When Mn1 O5 V2 in Cmcm (double counting: following, kelvin: 600) is calculated with PBEsol+DMFT at 600 K, the proportion of states on the magnetic ions at that gap's poorer edge is 86 %.

We ran r²SCAN on Ca1 Cu2 Si2 in I4/mmm and found that its total magnetic moment per atom is 0.00 Bohr magnetons per atom.